Simulation summary

Crystal	Symmetry	Case	Theory	Result
CoIn2	I4/mcm	(101) surface, 10.5 Å film	GGA-PBEsol	mean distance to the nearest neighbour 2.568 Å; distance between the film's outermost nuclei 8.978 Å; shortest distance between two atoms 2.504 Å
rhombohedral InCdPS	R3m, rhombohedral	(11-20) face, thickness t = 6.2 Å	HSE06	mean distance to the nearest neighbour 2.499 Å; distance between the film's outermost nuclei 4.645 Å; shortest distance between two atoms 2.453 Å
Zn<sub>2</sub>Mg<sub>3</sub>Sr<sub>4</sub>	-	(110) slab, thickness ≈ 8 Å, indices referred to the ordered cell, Ga substituted for the outermost Zn	GGA-PBEsol	mean distance to the nearest neighbour 2.923 Å; height between the outermost atoms 7.054 Å; distance from a replaced site to the nearest atom of the rest of the film 2.582 Å
GeTe2	C2/c	(001) surface, 11.5 Å film	r²SCAN	mean distance to the nearest neighbour 2.605 Å; distance between the film's outermost nuclei 9.576 Å; shortest distance between two atoms 2.573 Å